First-principles data

the gas-phase reaction Al(CH3CH(CH3)O)(CH3)2 + Si(CH3)(OSiH3)3 → Al(CH3)3 + Si(OSiH3)3(OCH(CH3)2), second reactant: a molecular model of a methyl; surface modeled: a low-k organosilicate / transition-state theory with Eckart tunneling on r²SCAN-D4//ωB97X-D3(BJ) (remark: not checked against measurements; another of the model's groups binds in the highest saddle, which may lie too low) / log10 of the rate constant in cm³ molecule⁻¹ s⁻¹ (100 °C, high-pressure limit) -25.7 / log10 of the rate constant in cm³ molecule⁻¹ s⁻¹ (200 °C, high-pressure limit) -24.1 / log10 of the rate constant in cm³ molecule⁻¹ s⁻¹ (300 °C, high-pressure limit) -23.0 / log10 of the rate constant in cm³ molecule⁻¹ s⁻¹ (400 °C, high-pressure limit) -22.2
gas-phase reaction CoCp(CO)2 + SiCl(OSiH3)3 → CoCl(CO)2 + Si(OSiH3)3(cyclo[CHCHCHCHCH]), second reactant: a molecular model of a chloride; surface modeled: silica / transition-state theory with Eckart tunneling on PBE0-D3(BJ)//ωB97X-D3(BJ) (remark: not checked against measurements; needs a change of spin, so may be far slower) / log10 of the rate constant in cm³ molecule⁻¹ s⁻¹ (100 °C, triplet path, high-pressure limit) -36.6 / log10 of the rate constant in cm³ molecule⁻¹ s⁻¹ (200 °C, triplet path, high-pressure limit) -32.3 / log10 of the rate constant in cm³ molecule⁻¹ s⁻¹ (300 °C, triplet path, high-pressure limit) -29.5 / log10 of the rate constant in cm³ molecule⁻¹ s⁻¹ (400 °C, triplet path, high-pressure limit) -27.4
bimolecular gas-phase exchange NbBr$_{5}$ + Si$_{2}$H$_{6}$ → NbHBr$_{4}$ + SiH$_{3}$SiH$_{2}$Br / transition-state theory with Eckart tunneling on r²SCAN-D4//ωB97X-D3(BJ) (remark: not checked against measurements) / log10 of the rate constant in cm³ molecule⁻¹ s⁻¹ (100 °C, high-pressure limit) -24.3 / log10 of the rate constant in cm³ molecule⁻¹ s⁻¹ (200 °C, high-pressure limit) -22.3 / log10 of the rate constant in cm³ molecule⁻¹ s⁻¹ (300 °C, high-pressure limit) -21.0 / log10 of the rate constant in cm³ molecule⁻¹ s⁻¹ (400 °C, high-pressure limit) -20.0
exchange reaction Si(CH$_{3}$)$_{3}$(N(CH$_{3}$)$_{2}$) (g) + BH$_{3}$ (g) → SiH(CH$_{3}$)$_{2}$(N(CH$_{3}$)$_{2}$) (g) + BH$_{2}$CH$_{3}$ (g) / transition-state theory with Eckart tunneling on r²SCAN-D4//ωB97X-D3(BJ) (remark: not checked against measurements) / log10 of the rate constant in cm³ molecule⁻¹ s⁻¹ (100 °C, high-pressure limit) -18.9 / log10 of the rate constant in cm³ molecule⁻¹ s⁻¹ (200 °C, high-pressure limit) -18.0 / log10 of the rate constant in cm³ molecule⁻¹ s⁻¹ (300 °C, high-pressure limit) -17.4 / log10 of the rate constant in cm³ molecule⁻¹ s⁻¹ (400 °C, high-pressure limit) -16.9
gas-phase protolysis CoCp(CO)2 + HCOOH → Co(HCOO)(CO)2 + CpH / transition-state theory with Eckart tunneling on PW6B95-D3(BJ)//ωB97X-D3(BJ) (remark: the same calculation in ωB97M-V missed its lab check on rates; needs a change of spin, so may be far slower) / log10 of the rate constant in cm³ molecule⁻¹ s⁻¹ (100 °C, triplet path, high-pressure limit) -22.6 / log10 of the rate constant in cm³ molecule⁻¹ s⁻¹ (200 °C, triplet path, high-pressure limit) -20.7 / log10 of the rate constant in cm³ molecule⁻¹ s⁻¹ (300 °C, triplet path, high-pressure limit) -19.4 / log10 of the rate constant in cm³ molecule⁻¹ s⁻¹ (400 °C, triplet path, high-pressure limit) -18.5
gas-phase oxidative addition MoCp(CO)(NO) + SiH2Cl2 → Mo(SiH2Cl)CpCl(CO)(NO) / transition-state theory with Eckart tunneling on PW6B95-D3(BJ)//ωB97X-D3(BJ) (ωB97X-V for some structures) (remark: the same calculation in ωB97M-V missed its lab check on rates; overstated, as the saddle lies below the reactants; may be far slower at low pressure) / log10 of the rate constant in cm³ molecule⁻¹ s⁻¹ (100 °C, high-pressure limit) -9.6 / log10 of the rate constant in cm³ molecule⁻¹ s⁻¹ (200 °C, high-pressure limit) -9.6 / log10 of the rate constant in cm³ molecule⁻¹ s⁻¹ (300 °C, high-pressure limit) -10.2 / log10 of the rate constant in cm³ molecule⁻¹ s⁻¹ (400 °C, high-pressure limit) -11.0
the gas-phase ligand exchange SiF4 + Al(C2H5)3 → SiF3CH2CH3 + Al(C2H5)2F / transition-state theory with Eckart tunneling on PW6B95-D3(BJ)//ωB97X-D3(BJ) (remark: not checked against measurements) / log10 of the rate constant in cm³ molecule⁻¹ s⁻¹ (100 °C, high-pressure limit) -19.0 / log10 of the rate constant in cm³ molecule⁻¹ s⁻¹ (200 °C, high-pressure limit) -18.2 / log10 of the rate constant in cm³ molecule⁻¹ s⁻¹ (300 °C, high-pressure limit) -17.6 / log10 of the rate constant in cm³ molecule⁻¹ s⁻¹ (400 °C, high-pressure limit) -17.2
gas-phase protolysis Rh(C2H4)2Cp + HI → Rh(C2H4)2I + CpH / transition-state theory with Eckart tunneling on PBE0-D3(BJ)//ωB97X-D3(BJ) (remark: the same calculation in ωB97M-V missed its lab check on rates) / log10 of the rate constant in cm³ molecule⁻¹ s⁻¹ (100 °C, high-pressure limit) -21.9 / log10 of the rate constant in cm³ molecule⁻¹ s⁻¹ (200 °C, high-pressure limit) -20.2 / log10 of the rate constant in cm³ molecule⁻¹ s⁻¹ (300 °C, high-pressure limit) -19.1 / log10 of the rate constant in cm³ molecule⁻¹ s⁻¹ (400 °C, high-pressure limit) -18.3